With HISS, we obtain for In-site Bi in bixbyite indium oxide (Ia3̄) (on the In site with 6 O neighbours at a mean 2.19 Å, net spin 1 μB at charge +1 and 0 μB at charge 0) (remark: the host also self-traps holes; such values missed their lab check) a vertical luminescence energy for valence-band hole capture, initial defect charge 0 of 1.24 eV and a vertical hole photoionization energy of the defect in charge state +1 of 3.07 eV.
With PBEsol ΔSCF on HSE06 geometries, we obtain for a Si atom (bonded to 1 H at 1.49 Å and 3 C at 1.85 to 1.88 Å; bonded to the added H; 0.9 Å into the 4H-SiC from the interface at the Si face (0001) of 4H-SiC) at interstitial H (charge -1; 0.6 Å into the amorphous SiO2 from the interface at the Si face (0001) of 4H-SiC) in a stack of SiO₂/4H-SiC stack with (0001) and (000-1) interfaces (remark: atoms' shifts narrowly missed their lab check; one small model of the interface; the frozen core made Si's shifts 12% too large in test molecules) a Si 2p CLS vs. the mean BE inside defect-free 4H-SiC of -0.72 eV, an initial-state contribution to the Si 2p core-level shift relative to the mean line position inside defect-free 4H-SiC of -0.94 eV and a final-state contribution to the Si 2p core-level shift relative to the mean line inside defect-free 4H-SiC of 0.22 eV.